Computed values

Within PBEsol ΔSCF on r2SCAN+rVV10 geometries, an I atom (bonded to Ti) of intact adsorbed TiI4 on hydroxyl-covered monoclinic HfO$_{2}$($\bar{1}$11) with OH densities of 2.3 nm⁻² (terminal) and 2.3 nm⁻² (bridging) (0.76 nm⁻² coverage) (remark: its lab check passed, but had no case like this; a bond of the surface opens) is found to have a core-level I 3d5/2 binding energy (from the vacuum level of the adsorbate-free surface, calibrated to one measured line) of 624.58 eV.